First-principles data

When the reaction Co(tmeda)Cl2(g) + SiCl4(g) + 3 H2(g) → CoSi(s) + tmeda(g) + 6 HCl(g) (tmeda: tetramethylethylenediamine) is calculated with r2SCAN+rVV10//rev-vdW-DF2 (remark: this method missed its lab check, putting depositions too far uphill), the electronic reaction energy is 3.60 eV, the reaction free energy with each gas at 1 bar (200 °C) is 2.06 eV, the reaction free energy with each gas at 1 bar (300 °C) is 1.75 eV and the reaction free energy with each gas at 1 bar (400 °C) is 1.45 eV.

When Re<sub>7</sub>B<sub>3</sub> [P6<sub>3</sub>mc] is calculated with DFT (r2SCAN), the lattice constant a is 7.500 Å and the lattice constant c is 4.889 Å. Experiment gives Re7B3 (P63mc) a = 7.504 Å (hexagonal).

We ran harmonic transition-state theory on optB88-vdW//rev-vdW-DF2 on CH<sub>3</sub>* + O* → CH<sub>2</sub>* + OH* on Rh(111) (remark: the same calculation in rev-vdW-DF2 missed its lab check on barriers) and found that its log10 of the forward rate constant in s⁻¹ (200 °C, per site at unit coverages) is -0.3, its log10 of the forward rate constant in s⁻¹ (300 °C, per site at unit coverages) is 2.0, its log10 of the forward rate constant in s⁻¹ (400 °C, per site at unit coverages) is 3.7 and its log10 of the backward rate constant in s⁻¹ (300 °C, per site at unit coverages) is 2.9.

We ran DFT (r2SCAN) on a Ga atom (bonded to 5 O; 3.80 Å from the defect) at interstitial H (charge -1; as a hydroxyl; nearest metals Ga at 2.4 Å, In at 2.7 Å, In at 2.9 Å, Zn at 2.9 Å and In at 3.1 Å) in amorphous phase of In-Ga-Zn-O with 2:1:1 cation stoichiometry (remark: not checked against measurements; a learned potential made the glass; the structure isn't a minimum in HSE06; it may ionize in a larger cell; metals trap two of the electrons, and in HSE06 such forms are almost never as stable as charge +1; includes a lasting rearrangement of the glass; without the cell's charged background, about 0.2 eV higher per unit of positive charge; with the core hole its sign may differ) and found that its initial-state Ga 1s binding-energy shift (relative to its element's mean in the defect-free film) is -0.12 eV and its initial-state Ga 1s binding-energy shift (relative to the same atom without the defect) is -0.28 eV.

We ran DFT (PBEsol) on the band of the twist of BH2 bonded to two Si (one mode per cell) at the reacting site after the step BH3(g) + H* → BH2* + H2(g) (at a surface Si atom) on Si(001)-(2×1) surface covered with adsorbed hydrogen (2.4 nm² cell) (remark: not checked against measurements; the product may have lower forms; rough, from few k-points) and found that its infrared intensity (per cell, summed over both in-plane directions) is 0.1 km/mol.

We ran HSE06-D3(BJ)//r2SCAN+rVV10 on the etch step *OH + *OH → *O + H2O(g) (H2O forming from OH and a neighbouring OH; once the site has reacted with 2 HBr) on clean m-HfO<sub>2</sub>(001) (1.06 nm² cell) (remark: not checked against measurements; the initial surface may have a lower form; the surface is metastable, as it has a lower form) and found that its activation barrier is 1.40 eV and its overall barrier (largest rise from any state to a later one, desorption included) is 1.81 eV.

When C on Ge's site at the extrinsic stacking fault on (111) in Ge [Fd-3m] (charge 0, relative to its site in the bulk) is calculated with HSE06 on r2SCAN geometries (VASP) (remark: not checked against measurements), the site energy (1.2 Å from the fault's middle, in cubic stacking) is -0.002 eV, the site energy (2.0 Å from the fault's middle, in hexagonal stacking) is 0.029 eV and the site energy (5.3 Å from the fault's middle, in cubic stacking) is -0.009 eV.

We ran scalar-relativistic Hartree-Fock on the isolated neutral Rb–Ag diatomic system (lowest electronic state found, classical scattering by the repulsive part of the potential, by centre-of-mass energy) (remark: not checked against measurements) and found that its momentum-transfer cross section (at 100 eV) is 4.86 Å², its momentum-transfer cross section (at 300 eV) is 3.09 Å², its momentum-transfer cross section (at 1000 eV) is 1.75 Å² and its momentum-transfer cross section (at 3000 eV) is 0.913 Å².

We ran LAK on r2SCAN geometries on a Ga atom (bonded to 4 O at 1.85 to 1.89 Å) (the higher in coupling of 2 such) in indium gallium oxide (amorphous, 1 In per 5 Ga) (defect-free, quenched sample 2) (remark: such values missed their lab check; a learned potential made the glass) and found that its quadrupole coupling C_Q of ⁷¹Ga is 21.0 MHz.

When the etch step (*O)SiF3 + HF(g) + NH3(g) → *OH + NH3(g) + SiF4(g) (HF breaking the last Si-O back bond, with NH3 as the proton's relay; once the site has reacted with 1 HF) on amorphous SiO<sub>2</sub> surface with 4.1 fluorine atoms per square nanometer (at the Si that starts bonded to F at 1.56, F at 1.57, F at 1.57 and O at 1.61 Å, whose 1.61 Å bond breaks, 1.45 nm² cell) is calculated with RPBE//r2SCAN+rVV10 (remark: r2SCAN+rVV10 missed its lab check on barriers; a barrierless path may exist; a higher saddle may lie on the way; one patch of a glass that a learned potential made; one site of one small amorphous model; the saddle covers only a later part of the step; the saddle covers only part of the step; the surface is metastable, as it has a lower form), the reverse barrier (from the adsorbed products) is 0.37 eV.

We ran rev-vdW-DF2//r2SCAN+rVV10 on the removal of one surface atom as Ru(g) on clean RuAl(110) surface after uptake of 12.0 S atoms/nm² (1.00 nm² cell) (remark: not checked against measurements; a rebuilt layer, which a real surface needn't reach; an upper bound; r2SCAN+rVV10's magnetism here may be an artefact) and found that its removal energy (at the easiest site found, with any ligands taken from the surface) is 7.20 eV.

When the gas-phase dissociation ZnEt2(AsH3)⁻ → ZnEt(AsH3) + C2H5⁻ is calculated with ωB97M-V//ωB97X-D3(BJ) (remark: not checked against measurements; the ion is at best metastable), the dissociation energy at 0 K is 2.82 eV.